First-principles data

CuHfSi$_2$ (100) surface (No. 129), thickness t = 3.7 Å by r2SCAN+SOC -> computed energy gap 0.00 eV